## ZnPdPt2O6 [Cmmm]
DFT (r2SCAN) results
high-frequency edge of the phonon DOS: 756 cm^-1
highest LO phonon frequency at Γ: 739 cm^-1
arithmetic mean of the phonon frequencies: 391 cm^-1
ΘD from the first moment of the phonon DOS: 751 K
widest gap in the phonon density of states: 0 cm^-1
vibrational energy at 0 K: 72.8 meV atom⁻¹

## Sc3In3TiS8 [R-3m]
DFT (r2SCAN) results
remark: has imaginary modes; may be too low, without LO-TO splitting
high-frequency edge of the phonon DOS: 371 cm^-1

## ScCrV2O6 [P1]
r2SCAN+U results
high-frequency edge of the phonon DOS: 697 cm^-1
highest LO phonon frequency at Γ: 690 cm^-1
arithmetic mean of the phonon frequencies: 389 cm^-1
ΘD from the first moment of the phonon DOS: 746 K
widest gap in the phonon density of states: 0 cm^-1
vibrational energy at 0 K: 72.3 meV atom⁻¹

## MoO2F2 [Cmcm]
r2SCAN+rVV10 results
high-frequency edge of the phonon DOS: 1050 cm^-1
highest LO phonon frequency at Γ: 1018 cm^-1
arithmetic mean of the phonon frequencies: 382 cm^-1
ΘD from the first moment of the phonon DOS: 734 K
widest gap in the phonon density of states: 224 cm^-1
vibrational energy at 0 K: 71.1 meV atom⁻¹